First-principles data

compound & space group & case & functional & remark & result \\
\hline
theta-Al$_{2}$O$_{3}$ & - & F$_{O}$–H$_{i}$ pair & r2SCAN meta-GGA & - & (0/+2) level relative to the valence band maximum 2.74 eV; (−2/0) level relative to the valence band maximum 5.75 eV \\
InS & Pnnm, no. 58 & point defect V$_{S}$ & r²SCAN with HSE06 band edges & - & ZPL energy for electron capture by the +1 charge state 1.42 eV; Franck–Condon relaxation energy on electron trapping by the +1 charge state 0.82 eV; average phonon energy for electron capture in charge state +1 12 meV; lower-bound Huang-Rhys factor for capture of an electron by the defect with charge +1 69.0; classical barrier for electron capture by multiphonon emission at a center of charge +1 0.11 eV; luminescence band maximum for radiative capture of an electron by the defect with charge +1 0.60 eV \\
ceria (CeO$_{2}$) & - & point defect W$_{i}$ & DD-RSH-CAM & - & zero-phonon line for hole capture in charge state +3 2.57 eV; relaxation energy for hole capture in charge state +3 0.69 eV; average phonon energy ⟨ħω⟩ for hole trapping at a defect of charge +3 57 meV; lower bound to the Huang-Rhys S factor for hole capture at a centre in charge state +3 12.1; classical energy barrier for hole capture by multiphonon emission at charge +3 1.28 eV; emission peak energy for radiative hole capture in charge state +3 1.88 eV \\
4H-SiC & - & F$_{C}$–V$_{C}$ pair & r2SCAN meta-GGA & - & (+2/+3) level relative to the valence band maximum 0.53 eV; (+1/+2) level relative to the valence band maximum 0.89 eV; (0/+1) level relative to the valence band maximum 1.64 eV; (−1/0) level relative to the valence band maximum 1.83 eV \\
Heusler ScNi$_{2}$In & - & (111) surface, Sc-terminated, with Ni beneath & r2SCAN meta-GGA & - & work function φ 2.8 eV \\
Cu$_{2}$Al$_{2}$Se$_{3}$S & C2, no. 5 & point defect N$_{S}$ & r²SCAN with HSE06 band edges & further charges may be stable & (−1/0) level relative to the valence band maximum 0.56 eV; (−1/0) level's depth below the conduction band minimum 1.90 eV \\
Li$_{4}$Ta$_{3}$NbO$_{12}$ & R3, no. 146 & point defect Mg$_{Li}$, 3a site, fractional coordinates 0, 0, 0.75, growth limit where the defect forms most readily & r²SCAN with HSE06 band edges & further charges may be stable & formation energy (E$_{F}$ = E$_{g}$/2) -1.29 eV \\
CaSc$_{2}$S$_{4}$ & Pnma, no. 62 & point defect Li$_{Ca}$ & r²SCAN with HSE06 band edges & further charges may be stable & (−1/0) level relative to the valence band maximum 0.04 eV; (−1/0) level's depth below the conduction band minimum 2.23 eV \\
Na2PtH6 & Fm-3m & Ag on Na's site & r²SCAN with HSE06 band edges & - & ZPL energy for electron capture by the +1 charge state 3.37 eV; Franck–Condon relaxation energy on electron trapping by the +1 charge state 2.40 eV; average phonon energy for electron capture in charge state +1 62 meV; classical barrier for electron capture by multiphonon emission at a center of charge +1 0.10 eV \\
DyMoO$_{4}$Cl & C2/m, no. 12 & point defect Zr$_{Dy}$, growth conditions most conducive to defect formation & r²SCAN with HSE06 band edges & further charges may be stable & charge-state +1 formation energy (E$_{F}$ at the VB maximum) -1.58 eV; charge-state 0 formation energy (E$_{F}$ at the VB maximum) 0.80 eV \\
MgIr$_{3}$Ga$_{2}$ & P4/mmm, no. 123 & (100) surface, terminated by half a layer of MgGa$_{2}$, with 3 Ir beneath & r2SCAN meta-GGA & - & directionally averaged tensile surface stress 2.6 N/m \\
hexagonal GaN & - & point defect V$_{N}$ & HSE06 hybrid DFT & - & (+1/+3) level relative to the valence band maximum 0.43 eV; (+1/+3) level's depth below the conduction band minimum 2.77 eV; (0/+1) level relative to the valence band maximum 3.09 eV; (0/+1) level's depth below the conduction band minimum 0.11 eV \\